First-principles data

Task: estimate the HSE06 hybrid DFT result for BaSeF₆ (C2, No. 5).
Answer: photon energy at which the absorption coefficient reaches 10 μm⁻¹ 5.796 eV, power reflection coefficient at 589 nm 7.238 %, index of refraction n for 589 nm light 1.736, optical extinction coefficient at a wavelength of 589 nm 0.000, index of refraction n for 193 nm light 1.823 and optical extinction coefficient at a wavelength of 193 nm 0.774

Task: estimate the r2SCAN meta-GGA result for ordered Sc₃Mg₀.₅Zn₀.₅N (R32, No. 155).
Answer: average volume per atom 18 A^3/atom

Task: estimate the r2SCAN meta-GGA result for Mo₃AgO₈ (C2/m, No. 12).
Answer: calculated Eg 0.0 eV

Q: What does HSE06+D3 give for As₂S₂Se (R-3m, No. 166) (+0.75% biaxial strain parallel to (0001))?
A: The lattice parameter a is 3.663 angstrom, the c-axis length is 27.56 angstrom, the calculated density is 4.558 g cm⁻³, the average nearest-neighbour interatomic distance is 2.541 angstrom, the minimum first-shell distance around As is 2.486 angstrom and the distance from As to its farthest first-shell neighbor is 2.763 angstrom.

Task: estimate the DFT (PBEsol) result for URuGa₅ (P4/mmm, No. 123).
Answer: DOS near EF (about ±0.4 eV) 0.838 states/eV per atom and highest spin magnetic moment among all atomic sites 1.629 μ_B

Task: estimate the r2SCAN meta-GGA result for SrBi₂O₆ (P-31m, No. 162) (2.5 GPa).
Answer: reciprocal of the direction-averaged inverse hole effective mass 3.637 mₑ

Task: estimate the HSE12s+SOC result for In₇Te (Fm-3m, No. 225) (ε_[111] = -1.6%, uniaxial).
Answer: calculated Eg 0.0 eV

Q: What does r2SCAN+rVV10 give for PbNb₂O₂F₈ (P-1, No. 2) (remark: doubtful)?
A: The average electron effective mass is 4.13 mₑ.

Q: What does MACE-MPA-0 (machine-learned potential) give for AgYS₂O₈ (C2/m, No. 12) (remark: doubtful: it relaxed to a cell whose proportions differ from the given one's by over 8%)?
A: The bulk modulus B is 24 GPa.

Q: What does r2SCAN meta-GGA give for RuPdSi (P4/nmm, No. 129)?
A: The DOS near EF (about ±0.2 eV) is 0.923 states/eV per atom.

Task: estimate the rVV10 result for COS (R3m, No. 160).
Answer: average volume per atom 20 A^3/atom

Q: What does r2SCAN meta-GGA give for In₃AlNAs₃ (P3m1, No. 156) (-1.2% biaxial strain parallel to (0001))?
A: The E_strained − E_unstrained is 2.867 meV per atom and the avg. in-plane stress (+ = tension) is -1.619 GPa.

Q: What does DFT (PBEsol) give for SrPO₃ (I4/mmm, No. 139)?
A: The average volume per atom is 11 A^3/atom.

Task: estimate the HSE06+D3(BJ) result for C₂H₆Se₆ (P2₁/c, No. 14) (2 GPa).
Answer: calculated Eg 0.4 eV

Task: estimate the r2SCAN+D3(BJ) result for SbPOCl₈ (Pnma, No. 62) (0.5 GPa).
Answer: distance from Sb to its farthest first-shell neighbor 2.390 angstrom and volumetric strain -3.972 %

Q: What does MACE-MPA-0 (machine-learned potential) give for NiAlSn (F-43m, No. 216)?
A: The bulk modulus B is 98 GPa.